Hf0.5Zr0.5O2(001) thin-film capacitor (polar Pca21 phase, LaO-terminated LaNiO3(001) electrodes, short-circuited), 8 cation planes thick, ordered alloy, cubic perovskite LaNiO3 strained to fit the film, abrupt single-domain model, polarization counted from cubic fluorite by r2SCAN+rVV10 (remark: not checked against measurements) → lower principal strain of the electrode to fit the film (positive if tensile) -6.2 %, higher principal strain of the electrode to fit the film (positive if tensile) -2.3 %
a shorted capacitor of wurtzite AlN (0001) between Ti-ended TiN(111) electrodes, 8 cation planes thick, rock-salt TiN strained to fit the film, abrupt single-domain model by r2SCAN+rVV10 (remark: not checked against measurements) → lower principal strain of the electrode to fit the film (positive if tensile) 3.9 %, higher principal strain of the electrode to fit the film (positive if tensile) 3.9 %
w-Al0.67Sc0.33N(0001) capacitor (Mo(110) electrodes, shorted, V = 0), t = 6 cation layers, ordered zigzag chains of minority cations, bcc Mo strained to film, monodomain, abrupt interfaces by r2SCAN+rVV10 (remark: not checked against measurements) → lower principal strain of the electrode to fit the film (positive if tensile) -4.3 %, higher principal strain of the electrode to fit the film (positive if tensile) 3.6 %
short-circuited NbN(111)/Al0.75Y0.25N(0001)/NbN(111) capacitor with a wurtzite film and Nb-terminated electrodes, 8 cation layers, ordered alloy whose minority cations form zigzag chains, rocksalt NbN pseudomorphic to the film, single ferroelectric domain, abrupt junctions by r2SCAN+rVV10 (remark: not checked against measurements) → lower principal strain of the electrode to fit the film (positive if tensile) 3.3 %, higher principal strain of the electrode to fit the film (positive if tensile) 7.4 %
short-circuited CoAl(001)/Al0.67Sc0.33N(0001)/CoAl(001) capacitor with a wurtzite film and Al-terminated electrodes, 8 cation layers thick, ordered alloy with zigzag minority-cation chains, CsCl-type CoAl strained to match the film, abrupt interfaces, single domain by r2SCAN+rVV10 (remark: not checked against measurements) → lower principal strain of the electrode to fit the film (positive if tensile) 0.1 %, higher principal strain of the electrode to fit the film (positive if tensile) 4.5 %
shorted ferroelectric capacitor with P4mm KNbO3(001) meeting the terminal Co plane of CoAl(001) at both interfaces, film: 17 cation layers, termination: NbO2, electrodes: CoAl (CsCl prototype) strained to the film, model: abrupt single-domain by r2SCAN+rVV10 (remark: not checked against measurements) → lower principal strain of the electrode to fit the film (positive if tensile) -0.3 %, higher principal strain of the electrode to fit the film (positive if tensile) -0.3 %
Ru(0001)/P21/c-Hf0.5Zr0.5O2(001)/Ru(0001) heterostructure in short circuit, 8 cation planes thick, ordered alloy, clamped to the polar phase's lattice, twofold axis a along the polar phase's long axis, hcp Ru strained to fit the film, abrupt single-domain model by r2SCAN+rVV10 (remark: not checked against measurements) → lower principal strain of the electrode to fit the film (positive if tensile) -5.9 %, higher principal strain of the electrode to fit the film (positive if tensile) 2.7 %
short-circuited ZrB2/wz-GaN/ZrB2 heterostructure (B-terminated electrodes, all layers (0001)-oriented), ferroelectric: 8 cation layers, single domain, electrodes: AlB2-type ZrB2 strained to the ferroelectric, interfaces: abrupt by r2SCAN+rVV10 (remark: not checked against measurements) → lower principal strain of the electrode to fit the film (positive if tensile) 0.5 %, higher principal strain of the electrode to fit the film (positive if tensile) 0.5 %